Computed values

* D1a MoNi4: vdW-DF2 E_form -0.07 eV atom⁻¹
* orthorhombic Al2Ga2P3As (space group Amm2): PBEsol E_form -0.45 eV atom⁻¹
* orthorhombic Hf2SnSiO8 (space group Pmm2): RPBE (remark: doubtful: it includes the strain energy of another functional's geometry) E_form -2.58 eV atom⁻¹
* Ru2Al3 (space group I4/mmm): MACE-MPA-0 (machine-learned potential) E_form -0.70 eV atom⁻¹
* HfSnO4 (space group Cmmm): LDA (remark: doubtful: it includes the strain energy of another functional's geometry) E_form -2.91 eV atom⁻¹
* Fe3Co2Pd (space group Cmmm): PBE E_form 0.02 eV atom⁻¹
* monoclinic SrSO3 (space group P21/m): r2SCAN E_form -2.37 eV atom⁻¹; vs expt.: SrSO3 (phase not stated): formation enthalpy = -1177 kJ/mol (298 K)
* hexagonal SnO2 (space group P6222): PBE (remark: doubtful: it includes the strain energy of another functional's geometry) E_form -1.26 eV atom⁻¹; vs expt.: SnO2 (tetragonal, P42/mnm): formation enthalpy = -580.7 kJ/mol, or -2.006 eV/atom (298 K)
* orthorhombic Bi2Se3 (space group Pnma): PET-OMat-S (machine-learned potential) E_form -0.35 eV atom⁻¹; vs expt.: Bi2Se3 (tetradymite type, R-3m): formation enthalpy = -0.29 eV/atom (273 K)
* C38-type MnAlGe: MACE-MPA-0 (machine-learned potential) E_form -0.24 eV atom⁻¹
* monoclinic GaAlSe3 (space group Cm): PBE (remark: doubtful: it includes the strain energy of another functional's geometry) E_form -0.61 eV atom⁻¹
* cubic TaNb (space group Pm-3m): PBEsol E_form 0.00 eV atom⁻¹